Simulation summary

PtPd3Ni4 [I4/mmm] / hybrid DFT (HSE06) / net magnetic moment: 0.73 μB/atom